At the r2SCAN+U level, Al2VO4 (Imma) shows a total magnetic moment per atom of 0.00 μB per atom.
According to r2SCAN0, monoclinic Ag₈Bi₇CrF₃₂ (C2/m, monoclinic) (remark: the magnetic order is undecided) has a total magnetic moment per atom of 0.06 μB per atom.
According to DFT (r2SCAN), CaAg2SnSe4 (I-4) has a formation enthalpy of -0.72 eV per atom.
According to r2SCAN+rVV10, hcp Zn (P63/mmc) has a calculated density of 7.71 g cm⁻³, an energy relative to competing phases of 0 meV per atom, a cohesion energy of 1.68 eV per atom and a density of states at the Fermi level of 0.18 per eV per atom. Measurements on Zn (P63/mmc) find a density of 7133 kg/m³ (hcp, 298 K) and a cohesive energy of 30 kcal/mol (hcp, latent heat of sublimation).
According to r2SCAN+rVV10, the (001) surface of GeSe2 (P42/nmc) has an E_vac − E_CBM (semilocal DFT) of 4.56 eV and a semilocal ionization energy of 5.14 eV.
At the DFT (r2SCAN) level, Ba3CdTa2O9 (P-3m1) shows a shear elastic modulus of 74 GPa and a Young's modulus of 190 GPa.
At the DFT (r2SCAN) level, GdB3O6 (C2/c) shows a bulk elastic modulus of 133 GPa.
According to DFT (r2SCAN), the (001) surface of SmVO4 (I41/a) has a surface energy γ of 0.85 J/m2.
According to HSE06 with spin-orbit coupling where it matters, over all directions, monoclinic InV₃O₉ (C2/c, monoclinic) has an electron effective mass of 4.19 m_e.
At the r2SCAN+rVV10 level, monoclinic LaYO₂(O₂) (Cm, monoclinic) shows a total magnetic moment per atom of 0.00 μB per atom.
At the DFT (r2SCAN) level, the (001) surface of monoclinic Pb₃(BO₃)₂ (C2/m, monoclinic) shows an ionization potential (IP) of 5.43 eV.
According to GW (G₀W₀@r2SCAN), orthorhombic MgP₂ (Pna2₁, orthorhombic) has a calculated Eg of 2.30 eV.